RPBE + defect scattering theory run on Ta (space group No. 229), substitutional Te (Te_Ta) finished: dρ_0/dc (c → 0) = 6.73 μΩ cm per at.%